Calculated properties

formula; case; theory; remark; donor level (+1/0) below E_c [eV]; acceptor level (0/−1) below E_c [eV]; donor level (+1/0) above E_v [eV]; acceptor level (0/−1) above E_v [eV]
N-doped amorphous In-Zn-O (one N_O, In:Zn = 2:1); mean value over the sites; HISS; "a learned potential made the glass; not checked against measurements, and a related check on crystals missed; a single hole may be bound too weakly"; 0.59; 0.65; 2.19; 2.13